According to hybrid DFT (HSE06), ordered In₀.₂₅Al₀.₇₅Sb₀.₅As₀.₅ [Cm] has a theoretical band-gap energy of 0.6 eV.
According to hybrid DFT (HSE06), AgTe₂S [Cm] has a theoretical band-gap energy of 0.0 eV.